Computed values

| formula | space group | system | method | dNN(F–Al) at q = +2 [Å] | F off-site displacement, q = +2 [Å] | dNN(F–Al) at q = 0 [Å] | F off-site displacement, q = 0 [Å] | dNN(F–Al) at q = -2 [Å] | F off-site displacement, q = -2 [Å] |
|---|---|---|---|---|---|---|---|---|---|
| ordered Ga0.75Al0.25P | P-43m, cubic | F substitutional on P (FP), chemically ordered alloy | HSE06 | 1.76 | 0.52 | 1.79 | 1.16 | 1.68 | 1.22 |